At the rev-vdW-DF2 level, InCu3Au4Sn4 (space group C2/m) (remark: doubtful: it includes the strain energy of another functional's geometry) shows a formation enthalpy of 0.01 eV/atom.
At the DFT-HSE06 level, a neutral La vacancy in Mg8LaAg4 (space group I4/mmm) (52-atom cell, from the pure elements) (remark: doubtful: it includes the strain energy of another functional's geometry) shows a ΔE_f of 2.44 eV.
According to DFT-HSE06, ordered Hf0.5Ti0.5Al (space group P4/mmm) has a DOS near E_F (about ±0.4 eV) of 0.554 states/eV per atom.
At the vdW-DF-cx level, CaHf2Ir2 (space group I4/mmm) (remark: doubtful: it includes the strain energy of another functional's geometry) shows a formation enthalpy of -0.71 eV/atom.